Simulation summary

According to HISS, a (10-11)-oriented CaMg2P2O8 surface in P-3 (3.8 Å thick film) has an ionization potential of 9.1 eV. Experiment gives SnS2 (P-3m1) an ionisation energy of 6.44 eV (single crystal, 300 K, slight surface contamination, possible band bending, XPS). At the rev-vdW-DF2 level, a 2D sheet of 2H-SnS2 in P-3m1 (thickness of 2 layers) shows an ionization potential of 6.9 eV. According to DFT-HSE06, a (11-20)-oriented ordered Mg0.25Cd0.25Hg0.5Te surface in R3m (6.9 Å thick film) has an ionization potential of 5.6 eV. At the DFT-PBEsol level, the (100) surface of NaBeP in P4/nmm (13.1 Å film) shows an ionization potential of 3.7 eV. According to r2SCAN+D3(BJ)-ATM, a (100)-oriented Cs2IrClBr5 surface in I4mm (7.4 Å thick film) has an ionization potential of 6.1 eV. According to DFT-r2SCAN, a (100)-oriented MgAg2TiS4 surface in I-4 (11.3 Å thick film) has an ionization potential of 6.2 eV. At the HSEsol level, a Se dopant on an O site in a sheet of Ge2O3 (substituted fraction x = 1/18) (remark: doubtful) shows an ionization potential of 6.4 eV. At the DFT-HSE06 level, the (110) surface of Rb2NaRhF6 in Fm-3m (9.0 Å film) shows an ionization potential of 6.6 eV. According to r2SCAN+D3(BJ), a (10-11)-oriented α-quartz GeO2 surface in P3121 (3.4 Å thick film) has an ionization potential of 7.3 eV. At the DFT-r2SCAN level, a film with its surfaces parallel to the (001) planes of PtN2 (thickness ≈ 12 Å, Sb substituted for the outermost N) shows an ionization potential of 3.9 eV. According to PBEsol+SOC, a (11-20)-oriented RbGdO2 surface in R-3m (5.3 Å thick film) has an ionization potential of 2.8 eV. At the DFT (LDA) level, the (100) surface of SrTe3 in P-421m (7.8 Å film) shows an ionization potential of 5.4 eV. At the HISS+SOC level, the (100) surface of Ca4BiTe2Br in I4/mmm (6.3 Å film) shows an ionization potential of 4.5 eV. According to DFT-HSE06, a (11-20)-oriented Ba2AuCuAs2 surface in P-6m2 (4.4 Å thick film) has an ionization potential of 3.4 eV. At the DFT-r2SCAN level, a (110)-oriented RbKCdO2 surface in I4mm (5.6 Å thick film) shows an ionization potential of 3.9 eV. At the DFT-HSE06 level, a (010)-oriented BaMgO2 surface in Pnma (5.2 Å thick film) shows an ionization potential of 4.6 eV. At the HSEsol level, a (11-20)-oriented LaHfSbO6 surface in P312 (8.1 Å thick film) shows an ionization potential of 7.8 eV. At the OFR2 level, a (11-20)-oriented ordered K0.5Na0.5CdSb surface in P-3m1 (9.6 Å thick film) shows an ionization potential of 3.8 eV. According to TASK, a (100)-oriented AcHO2 surface in P21/m (17.3 Å thick film) has an ionization potential of 4.3 eV. At the r2SCAN-L level, a sheet of Hf2S3Te in C2/m (2 layers) shows an ionization potential of 5.1 eV. According to vdW-DF3-opt2, a (100)-oriented ordered Hg0.6Zn0.4Te surface in C2 (15.0 Å thick film) has an ionization potential of 5.4 eV. At the DFT-r2SCAN level, a (010)-oriented SmSeO3Cl surface in Pnma (3.6 Å thick film) shows an ionization potential of 7.0 eV. According to DFT-HSE06, a (100)-oriented ordered CdS0.6Te0.4 surface in Imm2 (4.3 Å thick film) has an ionization potential of 6.3 eV. At the DFT-HSE06 level, a 2D sheet of CaTlI3 in P21/m (thickness of 3 layers) shows an ionization potential of 6.4 eV.